First-principles data

Crystal	Symmetry	Functional	Remark	Energy of mixing from SnSe and GeSe in the Pnma structure [meV/atom]
ordered Sn0.375Ge0.625Se	Cm, No. 8	DFT-HSE06	doubtful: it includes the strain energy of another functional's geometry	4.113
SnGe7Se8	Cm	PBE0	doubtful: it includes the strain energy of another functional's geometry	0.835